Calculated properties

With HSE06 on r²SCAN geometries, we obtain for an O atom (bonded to 1 In and 2 Ga; 2.90 Å from the defect) at an O vacancy (charge 0; the missing O was bonded to 1 In, 2 Ga and 1 Zn; nearest metals Ga at 1.6 Å, In at 2.1 Å, Ga at 2.2 Å, Zn at 2.5 Å and Ga at 2.9 Å) in low-density a-InGaZnO4 model with ρ = 4.75 g·cm⁻³ (remark: such values missed their lab check; a learned potential made the glass) an electric quadrupole coupling constant C_Q of the O-17 nucleus of 5.87 MHz.